MACE-MPA-0 (machine-learned potential) run on Ga₆Al₂PAs₇ (P3m1) finished: lowest zone-center optical phonon frequency (negative if imaginary) = 29.42 cm⁻¹